Simulation summary

With DFT (PBE), we obtain for In<sub>4</sub>PN<sub>3</sub> [P-43m, No. 215] an incompressibility of 98 GPa.